First-principles data

Q: What does r²SCAN give for Sr2Ca7Mg2 (C2/m)?
A: The magnitude of CQ(Mg) is 1.19 MHz and the highest NQR transition frequency for Mg is 0.341 MHz.